According to r2SCAN+rVV10, a substrate-free Hf0.5Zr0.5O2 film 8 cation layers thick, cut parallel to the (100) plane of the tetragonal P42/nmc crystal (indexed with a = 3.6 Å, b = 3.6 Å, c = 5.2 Å, alternating Hf/Zr planes, (2×1) surface cell, unpassivated) (remark: this method missed its lab check; it may have no barrier to the lower form; only metastable) has a change from the bulk in the spacing between cation layers 1 and 2 (counted from the face with the higher vacuum level) of -10.0 %, a change from the bulk in the spacing between cation layers 2 and 3 (counted from the face with the higher vacuum level) of 7.9 %, a change from the bulk in the spacing between cation layers 3 and 4 (counted from the face with the higher vacuum level) of -1.1 %, a change from the bulk in the spacing between cation layers 4 and 5 (counted from the face with the higher vacuum level) of 3.1 %, a change from the bulk in the spacing between cation layers 5 and 6 (counted from the face with the higher vacuum level) of -1.6 % and a change from the bulk in the spacing between cation layers 6 and 7 (counted from the face with the higher vacuum level) of 8.2 %. According to r2SCAN+rVV10, a substrate-free HfO2 film 8 cation layers thick, cut parallel to the (100) plane of the tetragonal P42/nmc crystal (Miller indices referred to a 3.6 × 3.6 × 5.2 Å cell, 1 H2O adsorbed per 37 Å² surface cell on each side) (remark: not checked against measurements; it may have no barrier to the lower form; sensitive to the arrangement of H; only metastable) has a change from the bulk in the spacing between cation layers 1 and 2 (counted from the face with the higher vacuum level) of -8.7 %, a change from the bulk in the spacing between cation layers 2 and 3 (counted from the face with the higher vacuum level) of 4.3 %, a change from the bulk in the spacing between cation layers 3 and 4 (counted from the face with the higher vacuum level) of -1.5 %, a change from the bulk in the spacing between cation layers 4 and 5 (counted from the face with the higher vacuum level) of 2.7 %, a change from the bulk in the spacing between cation layers 5 and 6 (counted from the face with the higher vacuum level) of -4.8 % and a change from the bulk in the spacing between cation layers 6 and 7 (counted from the face with the higher vacuum level) of 12.4 %. At the r2SCAN+rVV10 level, a free-standing (112) film of 8 cation layers cut from tetragonal (P42/nmc) ZrO2 (indexed on a 3.6 × 3.6 × 5.2 Å cell, at -1.5% biaxial strain, bare) (remark: this method missed its lab check) shows a change from the bulk in the spacing between cation layers 1 and 2 (counted from the surface, mean of both faces) of -14.1 %, a change from the bulk in the spacing between cation layers 2 and 3 (counted from the surface, mean of both faces) of 6.4 %, a change from the bulk in the spacing between cation layers 3 and 4 (counted from the surface, mean of both faces) of 0.2 % and a change from the bulk in the spacing between cation layers 4 and 5 (counted from the surface, mean of both faces) of -1.5 %.